Calculated properties

triclinic C₅H₁₀N₁₀S₂ (P1̄, triclinic) was studied in HSE06+D3(BJ), where its formation energy equals 0.20 eV per atom.

Within BEEF-vdW, orthorhombic LiPAsN (I2₁2₁2₁, orthorhombic) (remark: doubtful: it includes the strain energy of another functional's geometry) is found to have a formation energy of -0.25 eV per atom.